Calculated properties

We ran r²SCAN+U on BaCo4Sb2O12 (space group I4/m) and found that its electric field gradient Vzz at Ba is 15.9 ×10²¹ V/m², its asymmetry parameter of the electric field gradient at Ba is 0.00, its magnitude of CQ(Ba) is 90.7 MHz, its highest nuclear quadrupole resonance frequency of barium is 45.3 MHz, its electric field gradient Vzz at Co is 2.15 ×10²¹ V/m² and its asymmetry parameter of the electric field gradient at Co is 0.92.

When rhombohedral RhPd2Au (space group R-3m, #166) is calculated with r²SCAN, the density of states at the Fermi level with spin-orbit coupling is 0.96 per eV per atom.